Simulation summary

| Compound | Symmetry | Method | Conduction-band effective mass [mₑ] |
|---|---|---|---|
| CsNiCoCl<sub>6</sub> (cesium nickel cobalt chloride) | P312 | r2SCAN+U+rVV10 | 21.00 |